anatase TiO2 (space group I41/amd), Sc on Ti's site, net spin 0 μB at charge +1 and 1 μB at charge 0
functional: HISS
remark: the same atoms are lower as another defect; the spin is unsure; may be a broken-symmetry spin state
offset ΔQ of the potential energy curve minima for charge states +1 and 0: 2.64 amu^½ Å
largest atomic displacement between the +1 and 0 charge states: 0.22 angstrom

amorphous In-Ga-Zn-O (In:Ga:Zn = 5:1:3), O atom (bonded to 2 In and 2 Zn at 1.97 to 2.27 Å), defect-free, melt-quenched sample 6
functional: LAK on r2SCAN geometries
remark: such values missed their lab check; a learned potential made the glass
¹⁷O C_Q: 1.99 MHz